First-principles data

* YRhH₃ in Pm3̄m, no. 221: DFT-PBEsol resistivity at 300 K of a square wire 8 nm wide 19.9 μΩ cm
* RbLiSnO₂ in C2/m, no. 12: rev-vdW-DF2 density 4.27 g/cm³, energy above competing phases 33 meV/atom
* PdZnBi in F4̄3m, no. 216: phonons alone in PBEsol, at 300 K mean free path of electrons at 300 K 8.7 nm
* Pb₂IBr₂Cl in Pmn2₁, no. 31: r2SCAN+rVV10 volume 31 Å³ per atom